Simulation summary

r2SCAN run on a-InGaZnO (In:Ga:Zn = 4:1:1) with one O atom replaced by N, mean over sites (remark: a learned potential made the glass; not checked against measurements, and a related check on crystals missed; the sites that gave a value needn't be typical) finished: ΔE for filling V_O with ½N₂ (q = +2 → -1, E_F = E_CBM, negative if favorable) = 2.11 eV